| crystal | system | theory | remark | result |
|---|---|---|---|---|
| elementary step CH₃CH₂I* ⟶ CH₃CHI* + H* on a Ru(0001) surface precovered with 1,5-cyclooctadiene at 1.3 nm⁻² | 1.59 nm² cell, cod: 1,5-cyclooctadiene | RPBE//rev-vdW-DF2 | a lower path, on which other bonds change too, may exist; any barrier to entering the layer is left out; a reactant or product has no intact minimum; further bonds break past the saddle | ETS − E(gas-phase reactant) 0.82 eV |
| the reaction MoOCl3* → MoCl3* + O* on Mo(110) precovered with 14.3 Al per nm² | 1.12 nm² cell | r2SCAN+rVV10//rev-vdW-DF2 | the same calculation in rev-vdW-DF2 missed its lab check on clean surfaces' barriers; further bonds break past the saddle | ETS − E(gas-phase reactant) -3.63 eV; coverage-induced shift of the transition-state energy from its clean-surface value, both relative to the gas phase 1.57 eV |